Computed values

optPBE-vdW predicts that SrMgAl2 [R3m] has a density of states within about 0.2 eV of the Fermi level of 0.613 states/eV per atom and a mean Fermi velocity of 4.720 10⁵ m/s. DFT-HSE06 gives hcp platinum [No. 194] (remark: doubtful) a density of states within about 0.2 eV of the Fermi level of 1.045 states/eV per atom. r2SCAN+D3(BJ)-ATM gives Au2CuSn [R3m] a density of states within about 0.2 eV of the Fermi level of 0.319 states/eV per atom and a mean Fermi velocity of 10.55 10⁵ m/s. OFR2 gives Mg6AlSn intermetallic [No. 123] a density of states within about 0.2 eV of the Fermi level of 0.415 states/eV per atom. HISS predicts that yttrium hypocarbide electride [No. 166] (under +1.5% shear between [11-20] and [1-100]) has a density of states within about 0.2 eV of the Fermi level of 0.373 states/eV per atom, a mean Fermi velocity of 1.976 10⁵ m/s, an energy relative to the unstrained cell of 1.097 meV/atom and a shear stress of 1.015 GPa. DFT (LDA) gives PtZnAg2 intermetallic [No. 187] (in the PtAuAg2 lattice) a density of states within about 0.2 eV of the Fermi level of 0.362 states/eV per atom. BEEF-vdW gives MgTaCu2 intermetallic [No. 225] a density of states within about 0.2 eV of the Fermi level of 0.514 states/eV per atom, a mean Fermi velocity of 4.668 10⁵ m/s, a shear modulus (Hill average) of 57.87 GPa, a Young's modulus (Hill average) of 150.3 GPa, an elastic constant C11 of 167.3 GPa and an elastic constant C12 of 103.0 GPa. SCAN+rVV10 predicts that Al2Ge [P63/mmc] has a density of states within about 0.2 eV of the Fermi level of 0.203 states/eV per atom. DFT-HSE06 predicts that Hf2ZnNi3Al2 intermetallic [No. 115] has a density of states within about 0.2 eV of the Fermi level of 0.349 states/eV per atom. DFT-PBEsol gives the titanium niobium oxide TiNbO4 [No. 119] (uniaxially strained by -1% along [001]) a density of states within about 0.2 eV of the Fermi level of 0.610 states/eV per atom, a spin polarisation near the Fermi level of 46.77 %, a largest spin moment on one atom of 0.318 μB, an energy relative to the unstrained cell of 0.342 meV/atom and a uniaxial stress, positive in tension of -0.753 GPa. DFT-r2SCAN gives ruthenium monoboride [No. 71] a density of states within about 0.2 eV of the Fermi level of 0.293 states/eV per atom, a mean Fermi velocity of 6.550 10⁵ m/s, a shear modulus (Hill average) of 158.0 GPa, a Young's modulus (Hill average) of 404.3 GPa, an energy relative to the P-6m2 structure of 1.08 meV/atom and a Poisson's ratio (Hill average) of 0.280. DFT-PBEsol gives BSi2Bi [I-42d] a density of states within about 0.2 eV of the Fermi level of 0.166 states/eV per atom, a shear modulus (Hill average) of 50.49 GPa, a Young's modulus (Hill average) of 127.3 GPa, an elastic constant C11 of 146.4 GPa, an elastic constant C12 of 54.65 GPa and an elastic constant C13 of 66.87 GPa. BEEF-vdW gives the indium germanide In5Ge [No. 65] (in the In5Sn lattice) a density of states within about 0.2 eV of the Fermi level of 0.540 states/eV per atom. DFT-r2SCAN predicts that TaTi2Al4 intermetallic [No. 139] has a density of states within about 0.2 eV of the Fermi level of 0.526 states/eV per atom. HISS gives V2MoTe6 [C2/m] (-2.25% uniaxial strain along [010]) a density of states within about 0.2 eV of the Fermi level of 0.207 states/eV per atom. DFT-HSE06 gives Zr2N2Te [No. 194] (P = 10 GPa) a density of states within about 0.2 eV of the Fermi level of 0.038 states/eV per atom.